DFT results

Al2CuNi (P4/mmm, #123); r2SCAN; D(E) averaged from about 0.4 eV below to about 0.4 eV above E_F 0.229 states/eV per atom